First-principles data

Q: What does r²SCAN give for one impact of a neutral 25 eV Ar atom on α-cristobalite SiO2 (101) with 4.9 Q3 silanols/nm², after 4.9 HCl/nm² was added (incident along the normal, aimed at a point 0.1 Å from the highest Si atom, on a line that passes 1.42 Å from Cl 2.3 Å above the top and 0.07 Å from H 0.8 Å above the top, slab at 0 K, at the moment of the greatest force on the projectile) (remark: not checked against measurements; one trajectory, not a mean)?
A: The potential energy change ΔE_pot from the resting slab and far-off projectile is 5.75 eV.

Q: What does PBEsol on r²SCAN geometries give for one impact of a neutral 25 eV Ar atom on Si(100)-(2×1), with one H on each dimer atom, after adding 5.1 HF per nm² (incident along the normal, aimed at a point 0.1 Å from the highest Si atom, on a line that passes 1.17 Å from H 1.0 Å above the top and 1.29 Å from H 0.5 Å above the top, slab at 0 K, at the moment of the greatest force on the projectile) (remark: not checked against measurements; one trajectory, not a mean)?
A: The potential energy change ΔE_pot from the resting slab and far-off projectile is 11.29 eV.

Q: What does r²SCAN give for one impact of a neutral 15 eV Ar atom on GaN(0001) surface with Cl at three-quarter coverage with respect to the top Ga layer (along the surface normal, aiming point 0.1 Å from the uppermost Ga atom, trajectory missing Cl 1.8 Å above the top by 1.78 Å and Cl 1.8 Å above the top by 1.85 Å, 0 K slab, at the instant of maximum force on the projectile) (remark: not checked against measurements; one trajectory, not a mean)?
A: The potential energy change ΔE_pot from the resting slab and far-off projectile is 5.72 eV.

Q: What does r²SCAN give for one impact of a neutral 50 eV Ar atom on monoclinic-phase HfO2(-111) without adsorbates (polar angle 30° from the surface normal, flight line 0.55 Å from Hf 1.2 Å down from the top and 1.68 Å from O 0.6 Å down from the top, slab temperature 0 K, taken at the force maximum on the projectile) (remark: not checked against measurements; one trajectory, not a mean)?
A: The potential energy change ΔE_pot from the resting slab and far-off projectile is 37.02 eV.

Q: What does r²SCAN give for one impact of a neutral 15 eV Ar atom on dimerized Si0.5Ge0.5(100) (2×1) with one Cl adsorbed on every dimer atom (incident normally, aim point 0.1 Å from the uppermost atom, Cl, path passing Cl 2.0 Å above the top at 0.10 Å and Ge at the top at 0.75 Å, slab at 0 K, at the instant the projectile feels the largest force) (remark: not checked against measurements; one trajectory, not a mean)?
A: The potential energy change ΔE_pot from the resting slab and far-off projectile is 8.48 eV.

Q: What does r²SCAN give for one impact of a neutral 15 eV Ar atom on MgO(100) surface without adsorbates (incident along the normal, aimed at a point 0.1 Å from the highest Mg atom, on a line that passes 0.10 Å from Mg at the top and 0.09 Å from O 2.1 Å below the top, slab at 0 K, at the moment of the greatest force on the projectile) (remark: not checked against measurements; one trajectory, not a mean)?
A: The potential energy change ΔE_pot from the resting slab and far-off projectile is 7.40 eV.

Task: estimate the r²SCAN+rVV10 on r²SCAN geometries result for one impact of a neutral 25 eV Ar atom on bare amorphous Al2O3 (incident along the normal, on a line that passes 0.79 Å from O 0.6 Å below the top and 0.88 Å from Al 1.2 Å below the top, slab at 0 K, at the moment of the greatest force on the projectile) (remark: not checked against measurements; one trajectory, not a mean; a learned potential made the glass).
Answer: potential energy change ΔE_pot from the resting slab and far-off projectile 13.35 eV

Q: What does PBEsol on r²SCAN geometries give for one impact of a neutral 25 eV H atom on uncovered amorphous InGaZnO4 surface (incidence along the surface normal, lateral distance 0.86 Å to the O atom 2.0 Å below the top and 1.02 Å to the Zn atom 2.0 Å below the top, slab temperature 0 K, at peak projectile force) (remark: not checked against measurements; one trajectory, not a mean; a learned potential made the glass)?
A: The potential energy change ΔE_pot from the resting slab and far-off projectile is 3.21 eV.